Simulation summary

Task: estimate the DFT-HSE06 result for MnHf3Ti7WO24 [P1].
Answer: theoretical minimum direct energy gap 2.83 eV

Q: What does DFT-r2SCAN give for LiYGe [P-62m]?
A: The mean atomic volume is 20 Å3/atom.

Task: estimate the DFT-r2SCAN result for Ir2TlAs2 [I4/mmm].
Answer: total magnetic moment per atom 0.0 μ_B/atom

Task: estimate the DFT-r2SCAN result for Cu2ZnSiTe2Se2 [C2].
Answer: ε_elec from r2SCAN 9.77

Task: estimate the DFT-r2SCAN result for AlSnF7 [Imma].
Answer: K0 38 GPa

Q: What does the study of adsorption in HSE06+D4 (starting from r2SCAN's structures) give for a RbNb3Mo2O14(0001) slab [R-3m] (slab: large)?
A: The E_ads of OH (HSE06+D4) is 2.53 eV.

Q: What does DFT-r2SCAN give for Sc2CoRhGe2 [P2_1/m]?
A: The average vacancy-set energy is 2.00 eV.

Q: What does DFT-r2SCAN give for SbAs3Se6 [P21/m]?
A: The ε_elec from r2SCAN is 15.58.

Task: estimate the r2SCANh result for Ag2CdSiTeSe3 [Cm].
Answer: mean atomic volume 27 Å3/atom

Task: estimate the DFT-r2SCAN result for Ni6RuZn [Fm-3m].
Answer: theoretical density 9.52 g/cc, energy above the convex hull of competing phases 43 meV/atom, cohesive energy of the solid 4.48 eV/atom and density of states at the Fermi energy 0.78 per eV per atom

Task: estimate the GW (G0W0 from r2SCAN) result for K2NiF4-type Ba2ZrO4 (start: r²SCAN).
Answer: theoretical electronic band gap 5.2 eV

Task: estimate the DFT-r2SCAN result for ThCd2SiP4 [I-42m].
Answer: enthalpy of formation -0.5 eV/atom

Task: estimate the DFT-r2SCAN result for a dilute Cu solute in Ti8C3N4 [P1].
Answer: dilute heat of solution of Cu 3.11 eV, enthalpy of solution of Cu at saturation 3.11 eV, ΔV per Cu atom 10.3 Å³ and excess of the dissolution enthalpy at saturation over its element-referenced value 0.00 eV

Q: What does DFT-r2SCAN give for Mg2Hf2C [P-3m1]?
A: The total magnetic moment per atom is 0.0 μ_B/atom.

Q: What does DFT-r2SCAN give for CeZr2CN2 [C2/m]?
A: The mean atomic volume is 14 Å3/atom.

Task: estimate the DFT-r2SCAN result for CsBeScSe3 [Cmcm].
Answer: enthalpy of formation -1.6 eV/atom

Task: estimate the DFT-r2SCAN result for a TaNiRh(001) slab [I4mm] (NM calculation).
Answer: surface energy σ 2.4 J/m2

Q: What does DFT-r2SCAN give for LaNi2Ga [Pmma]?
A: The theoretical density is 7.65 g/cc, the energy above the convex hull of competing phases is 5 meV/atom, the cohesive energy of the solid is 4.53 eV/atom and the density of states at the Fermi energy is 0.50 per eV per atom.

Q: What does DFT-HSE06 give for Be3TeSe2 [Cc]?
A: The HSE06 hole complexity factor is 1.1, the mh* in the lightest direction (HSE06) is 0.27 m_0, the mh* in the heaviest direction (HSE06) is 0.90 m_0, the minimum vertical separation between the two highest valence bands near the VBM (HSE06) is 0.07 eV, the assured HSE06 complexity factor for holes is 1.1 and the assured valence-band density of states effective mass at the HSE06 level is 0.53 m_0.

Task: estimate the r2SCAN+rVV10 result for BaY2Te4 [I-42d].
Answer: total magnetic moment per atom 0.0 μ_B/atom

Task: estimate the DFT-r2SCAN result for RbZr3CoP2S2 [R-3m].
Answer: surface energy γ of the lowest-energy face in its most stable termination 0.48 J/m2 and work function of the most stable termination of the lowest-energy surface 1.99 eV

Task: estimate the DFT-r2SCAN result for a Ga7Al8SbAs16(10-11) slab [R3m].
Answer: surface energy σ 0.8 J/m2

Task: estimate the DFT-r2SCAN result for Ta2MoC3 [Immm].
Answer: total magnetic moment per atom 0.0 μ_B/atom

Q: What does DFT-r2SCAN give for Cu2W4O11Te2 [Immm]?
A: The mean atomic volume is 16 Å3/atom.